intermetallic NiAuSnBi [P3m1]
functional: MACE-MPA-0 (machine-learned potential)
remark: without LO-TO splitting
highest Γ-point phonon frequency: 176 cm^-1

SnTi₄N₂O [P6̄m2]
functional: SevenNet-l3i5 (machine-learned potential)
remark: without LO-TO splitting
highest Γ-point phonon frequency: 532 cm^-1

NbZr₃C₂N₂ [P6̄m2]
functional: PET-OMat-S (machine-learned potential)
remark: without LO-TO splitting
highest Γ-point phonon frequency: 667 cm^-1

SrAg2S2 [P-3m1]
functional: PBEsol
remark: without LO-TO splitting
highest Γ-point phonon frequency: 261 cm^-1

KNa₂VSe₄ (potassium sodium vanadium selenide) [I4̄2m]
functional: PBEsol
remark: without LO-TO splitting
highest Γ-point phonon frequency: 362 cm^-1

intermetallic ScAu₅ [C2/m]
functional: PET-MAD-S 1.6 (machine-learned potential)
remark: without LO-TO splitting
highest Γ-point phonon frequency: 205 cm^-1

intermetallic Ti₅NbZn₆ [Immm]
functional: MACE-MPA-0 (machine-learned potential)
remark: without LO-TO splitting
highest Γ-point phonon frequency: 244 cm^-1

ordered AlP₀.₄Sb₀.₆ [Imm2]
functional: PBEsol
remark: without LO-TO splitting
highest Γ-point phonon frequency: 410 cm^-1